Simulation summary

Formula & Case & Functional & Work function with the adsorbate present [eV] \\
\hline
(2×2)-O/Ru(0001) (0.25 ML, hcp hollow) & intact adsorbed (2,4-dimethylpentadienyl)(ethylcyclopentadienyl)ruthenium, coverage 0.99 × 10¹⁴ cm⁻² & r²SCAN on r²SCAN+rVV10 geometries & 3.36 \\